Calculated properties

Within r2SCAN on HSE06 geometries, a Re_Ti center in rutile (TiO₂) (charge 0, spin 3/2, about D2h symmetry, nucleus: Ti with 6 O at 1.93 to 1.99 Å, 3.58 Å from the atom with the most spin, mean of 4 alike) (remark: hardly checked against measurements for such a metal; the orbital term is left out, and may be large; in a test radical the isotropic part was over 25% off the all-electron value) is found to have an axial ⁴⁷Ti hyperfine coupling b (A∥ = a + 2b) of -0.23 MHz.